First-principles data

At the PBE0-D3(BJ)/SMD//B3LYP-D4 level, the aqueous cleavage of the Ga-N bond of Ga(OH)2(H2O)-NHGa(OH)2(H2O) (a cluster model of GaN) by oxalic acid (3 additional explicit water molecules, 1 M etchant, pathway in which the metal first binds the incoming group) (remark: this method missed its lab check; no saddle was found, so a constrained structure stands in for it; includes the metal's uptake of water; the metal may hold too few waters; forms with a further bridge, which can be much lower, were left out) shows a Gibbs energy of the third transition state relative to the separated reactants (Ga-N breaks, 25 °C) of 1.4 kJ/mol.

At the HSE06 on r2SCAN+rVV10 geometries level, polar orthorhombic (Pca21) Hf0.5Zr0.5O2 with Ta on 3.12% of the cation sites and N on 1.56% of the anion sites (stress-free, one SQS (Zr16Hf15TaO63N), homogeneous switching, polar layers become spacers and spacers become polar) (remark: not checked against measurements; may be too low, as this method's own top may lie elsewhere; another path to the same state is lower) shows a switching barrier of 48.3 meV per formula unit.

According to r2SCAN, an O atom (neighbours Ga at 1.84 Å (which has 3 O), Ga at 1.87 Å (4 O), Zn at 1.91 Å (4 O); 2.87 Å from the defect) at an O vacancy (charge +1; the missing O was bonded to 2 Ga and 1 Zn; nearest metals Ga at 1.7 Å, Ga at 1.8 Å, Zn at 2.2 Å, Zn at 3.0 Å and Ga at 3.0 Å) in amorphous Ga-Zn oxide (Ga:Zn = 2:1) (remark: a learned potential made the glass; this form is never the stable one in HSE06) has a net s spin on the atom (in its PAW sphere) of 0.004 electrons and a net p spin on the atom (in its PAW sphere) of 0.046 electrons.

At the PBEsol level, Rh(111) with Mo on 1/4 of the lattice sites of the first layer (remark: the added element's arrangement is assumed) shows a work function of 5.25 eV.

According to r2SCAN+rVV10, germanium-doped ZrO2, monoclinic P21/c polymorph, 6.25% cation-site doping (ε_xx = ε_yy = +2% referred to the polar phase's (111) plane, this phase's own lowest-energy orientation, one SQS realization, Zr30Ge2O64) (remark: not checked against measurements) has a shortest edge of the pseudocubic cell of 4.968 Å, a middle edge of the pseudocubic cell of 5.158 Å and a longest edge of the pseudocubic cell of 5.305 Å.

At the a collision-limit estimate on ωB97M(2)//PBE0-D3(BJ) level, the gas-phase reaction Zr(NHEt)(NMe2)3 → Zr(NMe2)3 + NHEt (remark: not checked against measurements) shows a log10 of an upper bound on the high-pressure rate constant in s⁻¹ (200 °C) of -24.3, a log10 of an upper bound on the high-pressure rate constant in s⁻¹ (300 °C) of -16.7 and a log10 of an upper bound on the high-pressure rate constant in s⁻¹ (400 °C) of -11.4.

At the RPBE level, H solute atom at the [001] symmetric tilt Σ5 (310) grain boundary in face-centred cubic Ir (0.94 nm² per solute atom) (remark: only its sign in r2SCAN was checked against measurements) shows a Rice-Wang change in the work of separation per solute atom (negative if embrittling) (solute at its most stable site on either fracture surface) of -0.95 eV.

According to scalar-relativistic r2SCAN, an isolated pair of neutral Br and Mo atoms (lowest electronic state found, positive if the Mo end is positive) has a dipole moment (0.7 Å apart) of -2.78 D, a dipole moment (0.8 Å apart) of -1.65 D, a dipole moment (0.9 Å apart) of -1.15 D, a dipole moment (1 Å apart) of -0.39 D, a dipole moment (1.1 Å apart) of -2.25 D and a dipole moment (1.2 Å apart) of -1.21 D.

According to rev-vdW-DF2, Mo(C6H6)2 adsorbed on O-precovered Mo(110) with 4.6 O atoms per nm² (periodic surface cell of 1.75 square nanometres) (remark: this method missed its lab check on clean surfaces) has an adsorption energy (negative if bound) of -1.87 eV and a change in adsorption energy from the clean surface (positive if weaker) of 0.15 eV.

At the ωB97M-V//r2SCAN+rVV10 level, the reaction Ga* + AlCl3(g) → [1 Al in Ga's place]* + GaCl3(g) at a top Ga atom (originally bonded to 3 O) on clean β-Ga2O3(010) surface (in-plane supercell area: 1.37 nm2) (remark: not checked against measurements; the surface is metastable, as it has a lower form) shows a reaction energy of the conversion of -1.15 eV.

At the transition-state theory on RPBE//r2SCAN+rVV10 level, the reaction SiH2Cl2(g) → SiHCl2* + H* (dissociative adsorption) at the two atoms of one dimer (bare Si and bare Si) on otherwise H-terminated Si(001)-(2×1) (2.36 nm² simulation cell) (remark: r2SCAN+rVV10 missed its lab check on barriers) shows a log10 of the rate of crossing the barrier in s⁻¹ (from the gas at 1 Torr, per free site, 400 °C) of -2.1, a log10 of the rate of crossing the barrier in s⁻¹ (from the gas at 1 Torr, per free site, 600 °C) of -1.2, a log10 of the rate of crossing the barrier in s⁻¹ (from the gas at 1 Torr, per free site, 800 °C) of -0.7 and a log10 of the rate of crossing the barrier in s⁻¹ (from the gas at 1 Torr, per free site, 1000 °C) of -0.3.

At the r2SCAN on r2SCAN+rVV10 geometries level, intact adsorbed AlMe2Cl on β-Si3N4(0001) surface with 6.0 NH2 and 6.0 NH groups per nm² (0.67 nm⁻² coverage) shows a shift of the vacuum level by the adsorbate (relative to the adsorbate-free surface) of 1.14 eV.